Task: estimate the VASP (PBE) result for the NV⁻ center in 3C-SiC with Ge at a back site under (+0.5, +0.5, 0)% strain.
Answer: axial ZFS parameter 1600 MHz, C-13 Fermi contact constant AFC at C1 49.3 MHz and dipolar coupling constant b for ¹³C on site C1 22.7 MHz

Q: What does DFT-r2SCAN give for CaMgNi4 (F-43m)?
A: The formation energy is -0.14 eV per atom.